DFT (r2SCAN) predicts that the (100) surface of CoVO4 (C2/m) (5.5 Å film) has an electron affinity of 6.66 eV. DFT (PBEsol) predicts that the (100) surface of Ga5PSb4 (Imm2) (8.5 Å film) has an electron affinity of 4.01 eV.